Computed values

At the HSE06 on r2SCAN geometries level, an O atom (bonded to 2 In and 1 Zn; 3.50 Å from the defect) at an O vacancy holding two H (charge 0; as two H on metals; the missing O was bonded to 2 In and 2 Zn; nearest metals In at 1.9 Å, In at 2.2 Å, Zn at 2.3 Å, Zn at 2.3 Å and Ga at 3.4 Å) in amorphous InGaZnO4 with a low mass density of 5.24 g cm⁻³ (remark: such values missed their lab check; a learned potential made the glass) shows a ¹⁷O quadrupole coupling constant (C_Q) of 5.50 MHz.